[LDA] Ge3Si11 (Cm), neutral silicon-site vacancy (site 2 of 11), supercell size: 28 atoms: calculated energy separation between the highest filled and lowest empty states = 0.000 eV
[BEEF-vdW] indium gallium arsenide InGa3As4 (Pm), tellurium dopant on an arsenic site (site 3 of 4), 1/16 substitution (remark: doubtful: it includes the strain energy of another functional's geometry): energy of substitution = 0.61 eV
[PET-MAD-S 1.6 (machine-learned potential)] Tl5F3Br2 (C2/m): E_f = -1.55 eV/atom
[MS-PBEl] Fr2PtTe2 (Immm), neutral Fr vacancy, 35-atom cell: calculated widest DOS gap near the Fermi level E_F = 1.077 eV, calculated energy separation between the highest filled and lowest empty states = 0.000 eV
[r2SCAN+D3(BJ)] intermetallic Mg3Y2Au4 (P-3m1), (10-10) facet, 8.2 Å thick film (remark: doubtful: the cells may differ in a second way, such as a distortion that only some of them made, so their differences needn't come from the stated change): N(E) within ~0.2 eV of E_F = 0.533 states/eV per atom
[r2SCAN] ScNiGa2 (Cmcm), (001) surface, 9.6 Å film: mean distance to the closest neighbouring atom = 2.488 Å, film thickness (nucleus to nucleus) = 8.800 Å, smallest interatomic separation = 2.390 Å
[r2SCAN+D3(BJ)] calcium lead iodide Ca2PbI6 (P-31m), two-dimensional (2D) nanosheet, 1 ML: calculated bandgap = 3.98 eV
[r2SCAN] Y2ScInN4 (Pmm2), Ti substituting for In, 1 in 4: cell parameter a = 3.325 Å, lattice constant b = 4.768 Å, length of lattice vector c = 6.619 Å, average bond length at the dopant site (6 nearest neighbors) = 2.210 Å, change in cell volume per atom = -1.760 %
[HSE06+D3(BJ)] PdV2Te6 (C2/m): net magnetic moment μ = 0.43 μB/atom
[r2SCAN] potassium hafnium tantalum oxide K2HfTaO6 (Fm-3m), neutral hafnium-site vacancy, supercell size: 40 atoms: N(E) within ~0.4 eV of E_F = 0.761 states/eV per atom
[r2SCAN+SOC] intermetallic Ta2Rh3 (Fdd2), (0 1 0) facet, 13.1 Å thick film: N(E) within ~0.2 eV of E_F = 0.835 states/eV per atom
[HISS] ScBiO3 (P21/c), (001) surface, 11.3 Å film: ionization energy = 6.55 eV
[PBEsol] TiTaNbRh (P4mm), (110) surface, 4.5 Å film: N(E) within ~0.2 eV of E_F = 1.157 states/eV per atom
[HSE06] intermetallic Ti3Ta2NbRu6 (P-3m1), neutral tantalum-on-ruthenium antisite (next to 4 Ta and 4 Ti), 36-atom supercell, referenced to the pure elements (remark: doubtful: it includes the strain energy of another functional's geometry): defect formation energy = 0.27 eV
[rMS-RPBEl] intermetallic ScCoAl5 (P4/mmm), neutral aluminum-site vacancy (12-fold site), supercell size: 28 atoms: N(E) within ~0.4 eV of E_F = 0.386 states/eV per atom
[PBEsol] indium gallium antimonide In2Ga5Sb7 (I-4m2), mercury dopant on a gallium site (site 2 of 3), 1/10 substitution (remark: doubtful): total magnetic moment per cell = 0.374 Bohr magnetons, maximum local spin moment = 0.038 Bohr magnetons
[PBEsol] strontium calcium vanadium oxide Sr2CaV2O8 (Cm) (remark: doubtful: two programs disagree under PBEsol): harmonic average of the effective mass of holes over crystal directions = 2.755 m₀
[r2SCAN] CuGe3As4 (Pmn21), gallium dopant on an arsenic site (site 1 of 3), 1/16 substitution (remark: doubtful: the k-mesh, or the interpolation on it, may be too coarse): cell parameter a = 7.987 Å, lattice constant b = 6.857 Å, length of lattice vector c = 6.587 Å
[PBEsol] Al2Ti5CN2 (R-3m), bismuth dopant on a titanium site (next to 6 N), 1/20 substitution: N(E) within ~0.4 eV of E_F = 0.454 states/eV per atom
[r2SCAN] YScIr (P31m): cell parameter a = 7.131 Å, length of lattice vector c = 4.446 Å
[r2SCAN-L] indium gallium telluride InGa2Te3, neutral tellurium-site vacancy (site 6 of 6) in a sheet, 36-atom supercell, referenced to the pure elements (remark: doubtful: it includes the strain energy of another functional's geometry): defect formation energy = 1.81 eV
[HSE06] manganese silicide Mn8Si (I4/mmm): N(E) within ~0.4 eV of E_F = 0.597 states/eV per atom
[HSE06+D3(BJ)] As3Se4 (R-3m): calculated bandgap = 0.00 eV
[HSE06] intermetallic VMoIr6 (P-6m2), neutral iridium-site vacancy (site 2 of 2), supercell size: 24 atoms: N(E) within ~0.4 eV of E_F = 0.387 states/eV per atom